RPBE//r²SCAN+rVV10 gives the reaction O-H* + SiHCl3 → O-SiCl3* + H2 (first ligand exchange) on α-cristobalite SiO2(101) with 4.9 single silanols per nm² (1.63 nm² cell) (remark: r2SCAN+rVV10 missed its lab check on barriers) an E_act (adsorbed reactants → TS) of 1.52 eV, a transition-state energy relative to the separated reactants of 1.72 eV, a transition-state energy relative to the adsorbed products of 2.40 eV and an overall ΔE‡ including the desorption step (greatest rise from any state to any that follows it) of 1.72 eV.

HSE06-D3(BJ)//r²SCAN+rVV10 with a ωB97M-V cluster correction gives the etch step (*Si)2(*SiH)SiF + HF(g) → (*Si)2SiF2 + *SiH2 (HF breaking the Si-Si dimer bond; biaxially strained by +2%) on hydrogen-passivated Si(100)-2×1 surface with one hydrogen atom on each dimer atom (simulation cell of 1.23 nm²) (remark: r2SCAN+rVV10 missed its lab check on barriers) an E_act (adsorbed reactants → TS) of 1.56 eV, a transition-state energy relative to the separated reactants of 1.22 eV and a reverse activation barrier of 2.88 eV.